Calculated properties

Co3Ga [I4/mmm], (100) surface, 5.4 Å film; PBEsol+DMFT; calculated bandgap energy 0.00 eV
MnIr5 [Cmmm]; r²SCAN (remark: doubtful: it includes the strain energy of another functional's geometry); formation enthalpy -0.14 eV/atom
triclinic Ag2ZnSnS3Te [No. 1], substitutional As on the S site (site 2 of 2), 1 out of 15; r²SCAN; a-axis lattice constant 5.648 Å; length of lattice vector b 5.676 Å; cell length c 7.360 Å; doped-site bond distance d_avg, averaged over the 4 nearest neighbours 2.511 Å; lattice volume change on a per-atom basis 0.386 %
hexagonal Pt2Si3 [No. 194], substitutional Pb on the Pt site, 6.25% Pb-doped; LDA; electronic DOS in a window of about ±0.4 eV centered on the Fermi energy 0.285 states/eV per atom
monoclinic PdNi3(010) surface [No. 12], 5.2 Å slab; GGA-PBEsol; calculated bandgap energy 0.00 eV
Ag3MnP2O8 [P-1], neutral Ag vacancy (5-fold site), 42-atom cell; r²SCAN; net spin magnetic moment per cell 11 Bohr magnetons; largest single-site spin moment (m_max) 3.478 Bohr magnetons
NbTi3O8 [C2/m], In substituting for Ti (site 1 of 2), 1 in 12; GGA-PBEsol; substitution energy 4.14 eV
tetragonal KLaTi2O6 [No. 123], neutral Ti vacancy, 40-atom supercell; HSE (remark: doubtful: a hybrid seldom loses a moment, so this one has probably kept a false state from its start); calculated largest gap near EF 1.654 eV; calculated occupied-unoccupied gap 0.000 eV; net spin magnetic moment per cell 0.000 Bohr magnetons; largest single-site spin moment (m_max) 0.900 Bohr magnetons
PtBr2I2 [P-1], neutral I-on-Br antisite (site 1 of 2), 30-atom cell, from the pure elements; r2SCAN+D3(BJ); E_form 0.21 eV
tetragonal Hf4FeSi(101) surface [No. 124], 6.1 Å slab; r2SCAN+rVV10; electron work function 3.87 eV
IrCo8 [I4/mmm]; r²SCAN; polycrystalline shear wave velocity 3.092 km/s; elastic Debye temperature θD 456.6 K
tetragonal TiVGe(001) surface [No. 129], 14.0 Å slab; GGA-PBEsol; electron work function 3.40 eV